C6H6BFO2 in P21/c (+2% biaxial strain parallel to (010)) was studied in r2SCAN+D3(BJ), where its strain energy Es equals 0.756 meV/atom and its average in-plane normal stress (+ tensile, − compressive) equals 0.604 GPa.